DFT results

We ran optB88-vdW on In2CaGe2(11-20) (space group P-3m1, no. 164) (8.9 Å slab) and found that its density of states within about 0.2 eV of the Fermi level is 0.075 states/eV per atom.
We ran DFT-r2SCAN on a neutral Ga-on-As antisite (site 2 of 2) in Ga3Al3P4As2 (space group Cm) (36-atom cell) and found that its mean outward shift of the defect site's first shell of neighbours is 0.027 Å and its largest shift of a host atom is 0.117 Å.
When an atomically thin sheet of ZnPbSe2 (space group P63mc, no. 186) (1 layer thick) is calculated with r2SCAN+rVV10 (remark: doubtful), the electron affinity is 2.47 eV.
When Ni substituting for Nb in A15 Nb3Si (space group Pm-3n) (1 in 24) is calculated with SCAN+rVV10, the substitution energy is 0.02 eV.
When Cd2SSe(001) (space group Pmmn, no. 59) (7.8 Å slab) is calculated with HISS, the theoretical band gap is 1.11 eV.
When NbNaK2Se4(001) (space group I-42m, no. 121) (10.9 Å slab) is calculated with HISS (remark: doubtful: it includes the strain energy of another functional's geometry), the surface energy is 0.26 J/m².
When the (0001) surface of Pd3NiSb8 (space group R-3) (3.7 Å film) is calculated with DFT-PBEsol, the surface energy is 0.55 J/m².
When Sn2Pb2Te3S (space group P4/mmm, no. 123) is calculated with MS1, the formation energy is -0.26 eV per atom.